Simulation summary

formula & space group & theory & remark & energy of mixing ΔE_mix (reference states: Co4Pd3Mn2 and Co4Pt3Mn2, both in space group C2/m) [meV/atom] \\
\hline
Co4PdPt2Mn2 & C2/m & r²SCAN & doubtful: it includes the strain energy of another functional's geometry & -8.411 \\